DFT results

ZnWO4, sheet / LDA / E_vac − E_CBM 4.5 eV
cubic BaSrHf2O6 (space group Fm-3m) / LDA / formation enthalpy -3.7 eV atom⁻¹
monoclinic La3YO6 (space group Pm), (001)-plane biaxial strain: -1.5%, cell clamped out of plane / GGA-PBEsol / electron effective mass m* 1.21 m_0
cubic silver niobium oxide (AgNbO3) (space group Pm-3m) / LDA / lowest zone-centre optic mode frequency (negative when imaginary) -148.7 1/cm
orthorhombic ordered Si0.5Ge0.5 (space group Pmc2_1) / GFN1-xTB (tight binding) / calculated lowest direct bandgap 0.442 eV
Sr2ZrRuO6 (space group C2/m), -1.5% uniaxial strain along [100] / GGA-PBE / electronic DOS in a window of about ±0.2 eV centered on the Fermi energy 0.269 states/eV per atom / DOS spin polarization near EF -98.31 % / maximum local spin moment 1.343 Bohr magnetons / E(ε) − E(0) 1.789 meV per atom / longitudinal stress in uniaxial tension (+) or compression (−) -2.892 GPa
monoclinic CoPd2Ni3 (space group C2) / EAM (force field) (remark: without LO-TO splitting) / top zone-centre optical mode 267 1/cm
orthorhombic ordered TiGa0.25Al0.75 (space group Pmmm) / MACE-MPA-0 (machine-learned potential) / atomic volume 16 Å3/atom